[PBEsol] Co substituting for Sc at the Σ11 (113)[1-10] symmetric tilt grain boundary in L12 Al3Sc, 0.9 solute atoms per nm² (remark: the functionals differ on the solute's moment): magnetic moment of the Co solute = 0.00 μB